We ran r2SCAN+rVV10 on orthorhombic lanthanum nitride LaN in #62 and found that its net spin moment is 0.00 μ_B/atom.

When rhombohedral sodium gold sulfide NaAu3S2 in #166 is calculated with r2SCAN+rVV10, the net spin moment is 0.00 μ_B/atom.

When triclinic CuNi2P2O8 in #2 is calculated with r2SCAN+U, the net spin moment is 0.00 μ_B/atom.

We ran r2SCAN+U on triclinic lithium chromium oxide Li5Cr3O8 in #1 and found that its net spin moment is 0.44 μ_B/atom.